DFT results

Calculations on the reaction MoI* + H* → Mo* + HI* on Mo/Si-terminated tetragonal MoSi2(110) with optB88-vdW//rev-vdW-DF2 (remark: the same calculation in rev-vdW-DF2 missed its lab check; no saddle, and the path may rise further) yield a top of the proposed energy profile, referenced to the individually adsorbed reactants of 1.81 eV.
With r2SCAN ΔSCF on r2SCAN+rVV10 geometries, we obtain for a W atom (in F4W; bonded to 4 F, and to 3 O of the surface) of the adsorbed product of the step WF5* → WF4* + F* (earlier: WF6 dissociates at its bond to F) on clean α-Al<sub>2</sub>O<sub>3</sub>(0001) slab (surface coverage 0.73 nm⁻²) (remark: its lab check passed, but had no case like this; its calibration, in a metal, may not carry over; the product may have lower forms; less sure, as electrons probably drifted into a level that the hole pulls down; functionals disagree widely; less sure for a transition metal in a compound) a W 4f7/2 core-level binding energy (CLBE, from the surface's pre-adsorption vacuum level, aligned to one measured peak) of 42.03 eV.
With HSE06+D3(BJ)//r2SCAN+rVV10, we obtain for a 4-atom Mn cluster on monolayer 1T-HfS2 (unreacted with the surface) (remark: the same calculation in r2SCAN+rVV10 missed its lab check; the program warned about an electronic state; its magnetic state differs between methods; the flat form isn't level) a heaped or upright form energy, taken relative to the flat-lying form of -0.40 eV.
With RPBE//rev-vdW-DF2, we obtain for CH<sub>2</sub>C(C)CH* dissociation into CH<sub>2</sub>CC* and CH* on the Al/Ru-terminated RuAl(110) surface a reaction barrier measured from the adsorbed reactant of 0.48 eV.
With r2SCAN+rVV10, we obtain for perovskite SrZrO3 with 1 Zn for Zr and 2 Ta for Zr in 8 formula units (lowest arrangement found, stress-free, space group P-1) (remark: not checked against measurements) an average length of the bonds to zirconium of 2.091 Å, a minimum bond length around Zr of 2.056 Å, an effective number of neighbours coordinating zirconium of 6, a largest deviation of Zr from its ideal lattice site of 0.00 Å and a largest deviation of O from its ideal lattice site of 0.51 Å.
Calculations on interstitial hydrogen near the interfaces of a HfO<sub>2</sub>/SiO<sub>2</sub> bilayer dielectric on Si(110) (0.6 Å into the Si from interface 1, the upper (110) face of Si against SiO2, bonded to 1 Si at charge +1, bonded to 1 Si at charge -1, Fermi level at the VBM of Si, against H2 molecules) with HISS (remark: one site in one model; its depth differs with its charge; not checked against measurements) yield a defect formation energy in charge state -1 of 2.47 eV.
Calculations on the gas-phase dissociative ionization e⁻ + Co(NH2)(cod) → Co(cod)⁺ + NH2 + 2 e⁻ (cod: 1,5-cyclooctadiene) with PBE0-D3(BJ)//ωB97X-D3(BJ) (remark: not checked against measurements) yield a reaction threshold energy from thermochemistry at 0 K of 8.46 eV.
With HSE, we obtain for the beryllium-vacancy pair (Be<sub>B</sub>–V<sub>N</sub>) in B1 N1 (F-43m, No. 216) (lowest-energy structure taken separately for each charge) (remark: not checked against measurements) a P<sub>min</sub> (q = +1, E<sub>F</sub> at VBM), lowest principal value of the elastic dipole tensor P<sub>ij</sub> (P > 0 for expansion) of 3.0 eV, a middle principal elastic dipole moment at charge +1, Fermi level at VBM (sign convention: positive expands the crystal) of 11.4 eV and a maximum eigenvalue of the elastic dipole tensor P<sub>ij</sub> for q = +1 and E<sub>F</sub> = E<sub>VBM</sub> (positive = expansive) of 11.4 eV.